Simulation summary

DFT (r2SCAN) run on CuIn2Ge2N5 (Pmmm) finished: average volume per atom = 13.0 Å3/atom
r²SCAN+rVV10 run on KNiCoTe2 (I-4m2) finished: average volume per atom = 23.7 Å3/atom
r²SCAN+rVV10 run on LaHfSbO6 (Pna21) finished: average volume per atom = 13.3 Å3/atom
DFT (r2SCAN) run on ScHfGe2N5 (C2/m) finished: average volume per atom = 14.0 Å3/atom
r²SCAN+U run on Mn2HfO6 (P-31m) finished: average volume per atom = 10.3 Å3/atom
DFT (r2SCAN) run on Ti8Si (C2/c) finished: average volume per atom = 16.5 Å3/atom
DFT (r2SCAN) run on HfZr4C4 (P-1) finished: average volume per atom = 14.4 Å3/atom
r²SCAN+rVV10 run on In2CrTe6 (P1) finished: average volume per atom = 32.8 Å3/atom
r²SCAN+U+rVV10 run on FeTaO4 (P-1) finished: average volume per atom = 10.4 Å3/atom
DFT (r2SCAN) run on Mg3GeO5 (Pmma) finished: average volume per atom = 10.2 Å3/atom
DFT (r2SCAN) run on Ti2MoN4 (Amm2) finished: average volume per atom = 10.1 Å3/atom
DFT (r2SCAN) run on CoNiGaAs (Pmn21) finished: average volume per atom = 13.2 Å3/atom
DFT (r2SCAN) run on CeTiGe2 (I41/amd) finished: average volume per atom = 21.0 Å3/atom
r²SCAN+rVV10 run on BaW2P2Se2 (Pmm2) finished: average volume per atom = 22.5 Å3/atom
DFT (r2SCAN) run on TaCo4Ge4 (C2/m) finished: average volume per atom = 13.1 Å3/atom
DFT (r2SCAN) run on TiMoBe4 (P63/mmc) finished: average volume per atom = 10.6 Å3/atom
r²SCAN+rVV10 run on MgSnSb2 (P-42c) finished: average volume per atom = 34.3 Å3/atom
r²SCAN+rVV10 run on SeI2O6 (C2/c) finished: average volume per atom = 16.7 Å3/atom
DFT (r2SCAN) run on Cs2Cm2O5 (Pbam) finished: average volume per atom = 20.4 Å3/atom
DFT (r2SCAN) run on Ru4C (P-3m1) finished: average volume per atom = 12.0 Å3/atom
r²SCAN+rVV10 run on KGa3Te8Cl12 (R32) finished: average volume per atom = 32.1 Å3/atom
DFT (r2SCAN) run on Ti2Mo (I4/mmm) finished: average volume per atom = 16.5 Å3/atom
r²SCAN+rVV10 run on Ag2TiNbS4 (P3) finished: average volume per atom = 18.6 Å3/atom
DFT (r2SCAN) run on Zr2TiN (Immm) finished: average volume per atom = 16.9 Å3/atom